Calculated properties

We ran optB88-vdW on Sn4CdS3Se2 in I4mm (on the lattice of Pb4CdS3Se2) and found that its theoretical electronic band gap is 0.00 eV.
When RbHS in Cmcm is calculated with r²SCAN+D3(BJ)-ATM, the theoretical electronic band gap is 3.63 eV.
We ran WC on chalcopyrite CuBSe2 (uniaxial strain ε = -4.5% along [001]) and found that its theoretical electronic band gap is 1.09 eV.
When CsCu4S3 in P4/mmm is calculated with HISS, the theoretical electronic band gap is 0.00 eV.